Calculated properties

DFT-r2SCAN run on Ni3Si6U2 in Cmmm finished: mean interband contribution to Im ε between 800 and 2500 nm = 37.0, average C_abs/V of a small sphere in water (λ = 700–1350 nm) = 4.3 μm² per μm³, average C_abs/V of a small sphere in water (λ = 400–700 nm) = 13.0 μm² per μm³